Computed values

| compound | space group | system | functional | remark | result |
|---|---|---|---|---|---|
| NbFe2Ni5 | I4/mmm, tetragonal | same cell size and shape as CrFe2Ni5 | PBEsol | - | DOS within ~0.2 eV of EF 0.870 states/eV per atom; spin polarization near EF -61.54 %; Hill-averaged shear modulus GH 111.1 GPa; E_VRH 294.4 GPa; elastic stiffness c11 455.6 GPa; elastic stiffness c12 136.9 GPa |
| NaCu2VS4 | P-42m, tetragonal | under uniaxial strain of +1.2% in the [110] direction | PBEsol | - | computed direct gap Eg,dir 1.165 eV |
| Mn2FePtPd2 | P4mm | +1.5% uniaxial strain along [110] | PBEsol+DMFT | not the ground state | long-time d-shell moment in the paramagnet (maximum over sites) 4.039 Bohr magnetons; highest instantaneous on-site magnetic moment of the d electrons 4.119 Bohr magnetons |
| In4GaScN6 | Pmm2, orthorhombic | - | PBEsol | - | volume per atom 14.5 Å^3/atom |
| AgPt | P4/mmm, tetragonal | - | LDA | doubtful | average vF 5.343 10⁵ m/s |
| OsSn2 | I4/mcm, tetragonal | under uniaxial strain of +1.5% in the [100] direction | r2SCAN | - | DOS within ~0.2 eV of EF 0.770 states/eV per atom; ΔE vs. the undeformed cell 3.082 meV/atom; tension-positive uniaxial stress 2.909 GPa |
| Al5N3As2 | R3m | - | PET-OMAD-S (machine-learned potential) | - | elastic stiffness c11 121.2 GPa; elastic stiffness c12 61.49 GPa; elastic stiffness c13 48.07 GPa; elastic stiffness c33 177.3 GPa; elastic stiffness c44 -115.9 GPa |
| La2OsCuSi4 | Amm2, orthorhombic | - | vdW-DF-C09 | doubtful: it includes the strain energy of another functional's geometry | formation energy from the elements -0.62 eV/atom |